r²SCAN gives orthorhombic Au₈Ag₃In₂ (Cmmm, No. 65) an a of 7.798 Å, a b lattice parameter of 17.06 Å and a unit-cell parameter c of 3.921 Å.
r²SCAN gives a Bi-on-Pb substitution in α-PbO₂ (Pbcn, No. 60) (1 out of 8) an a of 5.053 Å, a b lattice parameter of 5.984 Å, a unit-cell parameter c of 5.510 Å, a mean dopant–neighbour distance over the 6 closest atoms of 2.144 Å and a per-atom volume change ΔV/V0 of 1.253 %.
r²SCAN predicts that a S-on-P substitution (site 1 of 2) in hexagonal SrP (P-62m, No. 189) (1 out of 18) has an a of 8.055 Å, a unit-cell parameter c of 6.093 Å, an average distance from the impurity site to its closest neighbour of 2.775 Å and a per-atom volume change ΔV/V0 of 0.138 %.
r²SCAN predicts that Hg substituting for Ga in MgGa2SnAs4 (I-42m) (1 in 10) has an a of 5.870 Å, a unit-cell parameter c of 11.76 Å, a mean dopant–neighbour distance over the 4 closest atoms of 2.638 Å and a per-atom volume change ΔV/V0 of 0.988 %.
r²SCAN+D3(BJ) gives Sb substituting for Sn (site 2 of 4) in Sn4PtS8Se2 (P3m1) (25% Sb) an a of 3.674 Å, a unit-cell parameter c of 29.33 Å, a mean dopant–neighbour distance over the 6 closest atoms of 2.628 Å and a per-atom volume change ΔV/V0 of 0.572 %.
r²SCAN gives TiWNi2Si2 (P21/m) an a of 6.084 Å, a b lattice parameter of 3.620 Å and a unit-cell parameter c of 6.929 Å.
rVV10 gives an I-on-Se substitution (site 2 of 4) in triclinic In₅Ga₃Se₄S₄ (P1, No. 1) (1 out of 8) an a of 3.951 Å, a b lattice parameter of 6.845 Å, a unit-cell parameter c of 16.86 Å, a mean dopant–neighbour distance over the 3 closest atoms of 2.907 Å and a per-atom volume change ΔV/V0 of 2.228 %.
GGA-PBEsol gives ZrNi3S3 (R-3) an a of 6.257 Å and a unit-cell parameter c of 17.87 Å.
r²SCAN predicts that Cs2Sr2AsBi (P4mm) has an a of 5.623 Å and a unit-cell parameter c of 8.715 Å.
GGA-PBEsol predicts that a S-on-Te substitution in monoclinic Ge₃Se₂Te (P2₁/m, No. 11) (1 out of 8) has an a of 6.740 Å, a b lattice parameter of 3.938 Å, a unit-cell parameter c of 10.91 Å, a mean dopant–neighbour distance over the 6 closest atoms of 2.901 Å and a per-atom volume change ΔV/V0 of -0.640 %.
HSE gives cubic CsRbV₂N₄ (F-43m, No. 216) an a of 8.241 Å, a ρ of 4.466 g/cm^3, a mean nearest-neighbour (NN) spacing of 2.192 Å and an average bond length from V to its 4 closest atoms of 1.784 Å.
r²SCAN gives a Ga-on-Sb substitution in A15 V₃Sb (Pm-3n, No. 223) (1 out of 8) an a of 4.890 Å, a mean dopant–neighbour distance over the 12 closest atoms of 2.678 Å and a per-atom volume change ΔV/V0 of -0.926 %.
r²SCAN gives KTaO3 (Cmmm) an a of 5.832 Å, a b lattice parameter of 11.63 Å and a unit-cell parameter c of 3.943 Å.
r²SCAN gives Mg2Rh3In (Cmmm) an a of 4.417 Å, a b lattice parameter of 13.25 Å and a unit-cell parameter c of 3.145 Å.
r²SCAN predicts that an In-on-Si substitution in trigonal La₃CuAl₃Si₂ (P31m, No. 157) (1 out of 6) has an a of 7.304 Å, a unit-cell parameter c of 4.416 Å, a mean dopant–neighbour distance over the 9 closest atoms of 3.123 Å and a per-atom volume change ΔV/V0 of 2.401 %.
r²SCAN predicts that monoclinic ScInGa₂N₄ (C2/m, No. 12) has an a of 10.31 Å, a b lattice parameter of 3.134 Å, a unit-cell parameter c of 5.372 Å, a ρ of 6.902 g/cm^3, a mean nearest-neighbour (NN) spacing of 2.160 Å and a conventional-cell β of 100.0 deg.